Calculated properties

Crystal & System & Theory & Remark & Result \\
\hline
substrate-free ultrathin HfO$_2$ film (polar orthorhombic Pmn21 parent phase, (011) orientation, 4 cation layers) & 3.4 × 5.1 × 3.8 Å cell setting, bare surfaces identified by the as-cleaved polarization direction & r2SCAN+rVV10 & not checked against measurements; the film left that phase as it relaxed, and what it became depends on the search & surface excess energy per unit area relative to the parent crystal, averaged over both sides 1.273 J m-2; energy with respect to the bulk monoclinic (P21/c) phase 541.5 meV per cation; electron potential energy in vacuum outside the positive polar surface minus that outside the negative one 0.00 eV \\
freestanding ZrO$_2$ membrane with (112) faces and 8 cation layers, derived from the tetragonal P42/nmc polymorph & lattice allowed to relax in the film plane, areas evaluated as cut, nothing adsorbed, axes of the 3.6 × 3.6 × 5.2 Å cell & r2SCAN+rVV10 & not checked against measurements; the film left that phase as it relaxed, and what it became depends on the search & surface excess energy per unit area relative to the parent crystal, averaged over both sides 1.531 J m-2; energy with respect to the bulk monoclinic (P21/c) phase 502.5 meV per cation; absolute difference in E$_{vac}$ between the top and bottom surfaces 0.00 eV \\